Formula	Case	Method	Remark	avg. effective CN of Dy	Average Dy bond length [Å]	avg. Dy partial charge (Bader) [e]	Minimum distance between dysprosium atoms [Å]	d_min(Dy–V_O) [Å]	Mean change in the vectors of bonds distant from the dopant sites [Å]
vacuum-separated HfO₂ (100) slab containing 6 cation planes and constructed from the non-centrosymmetric orthorhombic structure (space group Pca2_1)	polar axis c, 1×2 cell, bare, doped with 2 Dy for Hf and 1 O vacancy per 51 Å² cell, dopants in the outermost cation layer	r²SCAN+rVV10	not checked against measurements; the doped film is only metastable	4.15	2.148	2.06	3.79	2.25	0.01